Calculated properties

- Mg$_3$Ir$_2$H$_5$ [Cm]: DFT (r2SCAN) formation energy per atom -0.44 eV atom⁻¹
- RbCa(N3)2Br [Cmmm]: DFT (r2SCAN) formation energy per atom -0.52 eV atom⁻¹
- Bi2GeWO8 [I-4]: DFT (r2SCAN) formation energy per atom -1.79 eV atom⁻¹
- BeGeP2 [P-4m2]: DFT (r2SCAN) formation energy per atom -0.34 eV atom⁻¹
- GeTe$_3$I$_2$ [P$\bar{3}$m1]: r2SCAN+D4 formation energy per atom -0.10 eV atom⁻¹
- CsLi$_2$P [Pmmn]: DFT (r2SCAN) formation energy per atom -0.65 eV atom⁻¹
- CH$_3$NH$_3$SnI$_3$ [Pm]: r2SCAN+rVV10 formation energy per atom -0.39 eV atom⁻¹
- CaCuN [Pnma]: DFT (r2SCAN) formation energy per atom -0.42 eV atom⁻¹
- SrZnGaP$_2$ [R$\bar{3}$m]: DFT (r2SCAN) formation energy per atom -0.80 eV atom⁻¹
- niobium oxide diiodide (NbOI$_2$) [P$\bar{1}$]: r2SCAN+rVV10 formation energy per atom -1.47 eV atom⁻¹
- Sc$_2$RuHg [P4/mmm]: DFT (r2SCAN) formation energy per atom -0.62 eV atom⁻¹
- skutterudite CeOs$_4$P$_{12}$: DFT-PBEsol formation energy per atom -0.71 eV atom⁻¹
- thallium perrhenate (TlReO$_4$) [Cmc2$_1$]: DFT (r2SCAN) formation energy per atom -1.64 eV atom⁻¹
- LiInSnTe$_4$ [I$\bar{4}$]: r2SCAN+rVV10 formation energy per atom -0.47 eV atom⁻¹
- Cu$_3$Ga$_5$ [I4/mcm]: DFT (r2SCAN) formation energy per atom 0.09 eV atom⁻¹
- CaSnH [P4/nmm]: DFT (r2SCAN) formation energy per atom -0.60 eV atom⁻¹